Calculated properties

When I-42m Cu2HgSiTe4(001) on Amm2 BaTiO3(100) is calculated with r2SCAN+rVV10, the work of interfacial separation is 0.587 J m-2, the minimum interfacial distance is 1.94 Å and the interface dipole potential is 0.323 eV.
When hexagonal AuSn(10-10)/orthorhombic CaZrO3(010) is calculated with r2SCAN+rVV10 with HSE06 band edges (remark: this method failed a lab check: a barrier's change between two metals on one substrate), the φBn is 1.54 eV and the φBp is 4.09 eV.